Simulation summary

1. aluminum orthovanadate (AlVO$_{4}$) in Cmcm: GAM incompressibility 114 GPa
2. (010)-oriented MnIr$_{5}$ surface in Cmmm, film 5.7 angstroms in thickness: DFT (PBEsol) DOS near E$_{F}$ (about ±0.2 eV) 1.093 states/eV per atom, near-E$_{F}$ spin polarization 21.89 %, largest on-site spin moment 2.273 Bohr magnetons
3. SnGe$_{8}$Si$_{3}$ in P1, gallium incorporated on the germanium sublattice (site 6 of 8), 1/16 substitution: WC (remark: doubtful: it includes the strain energy of another functional's geometry) energy of substitution 0.2 eV
4. ordered Ba$_{0.5}$Ca$_{0.5}$NiSi in P4mm: r2SCAN+SOC DOS near E$_{F}$ (about ±0.4 eV) 0.667 states/eV per atom
5. Cu3SbS4 in Pmn21, Co substituting for Cu (site 1 of 2), 1 in 12: DFT-LDA DOS near E$_{F}$ (about ±0.4 eV) 0.458 states/eV per atom
6. (010)-oriented YHOS surface in P2$_{1}$/m, film 9.7 angstroms in thickness: optB86b-vdW (remark: doubtful: it includes the strain energy of another functional's geometry) surface energy per unit area 0.9 J m⁻²
7. Ni3Pd3C2 in C2: BEEF-vdW DOS near E$_{F}$ (about ±0.4 eV) 0.505 states/eV per atom
8. ScZrSnC in P$\bar{6}$m2, nitrogen incorporated on the carbon sublattice, 1/8 substitution: r2SCAN meta-GGA DOS near E$_{F}$ (about ±0.4 eV) 0.329 states/eV per atom